Calculated properties

triclinic CsAgBiF6 (P1) by DFT-r2SCAN → average volume per atom 18.6 Å3/atom